NbN [P-6m2], F trapped at a vacancy of Nb, F next to 2 Nb and 4 N; r2SCAN meta-GGA (remark: not checked against measurements); binding energy of interstitial fluorine to the vacancy excluding ZPE (positive for attraction): 2.74 eV; ZPE-corrected binding energy of interstitial fluorine to the vacancy (positive for attraction): 2.76 eV